Calculated properties

lanthanum oxytelluride (La2O2Te) (#139), vacancy on the Te sublattice; DD-RSH-CAM (remark: further charges may be stable); transition level above valence band (+2/+1) 1.91 eV; transition level below conduction band (+2/+1) 1.15 eV; transition level above valence band (+1/0) 2.45 eV; transition level below conduction band (+1/0) 0.60 eV
β-silicon nitride, complex of a vacancy on the N sublattice and C replacing N; PBE0; transition level above valence band (+2/0) 1.49 eV; transition level above valence band (0/-1) 3.91 eV; transition level above valence band (-1/-2) 4.14 eV; transition level above valence band (-2/-3) 6.01 eV
Sm2O2(CN2) (P-3m1), interstitial Sm, in the growth that favours it most; r²SCAN with HSE06 band edges (remark: further charges may be stable); formation energy with Fermi level at valence band top (charge -3) 18.64 eV
CuAu-ordered copper aluminum diselenide (#115), interstitial Cu diffusion, ion charge: 1, path: the easiest that leads in all three directions; r²SCAN+rVV10 on a learned potential's paths; migration barrier in all three directions 0.51 eV